Computed values

crystal  system  theory  remark  ΔE_B(O 1s, initial state) with respect to the pristine-film O average [eV]  O 1s BE shift (initial state only, same atom, defective minus pristine) [eV]
low-density a-InGaZnO4 (ρ = 4.75 g/cm³)  O atom (bonded to 1 In, 1 Ga and 1 Zn; 2.00 Å from the defect) at interstitial H (charge +1; as a hydroxyl; nearest metals In at 2.6 Å, In at 2.6 Å, Zn at 2.8 Å, In at 2.8 Å and Zn at 3.0 Å)  r2SCAN  not checked against measurements; a learned potential made the glass; without the cell's charged background, about 0.2 eV higher per unit of positive charge; with the core hole its sign may differ  -0.16  0.32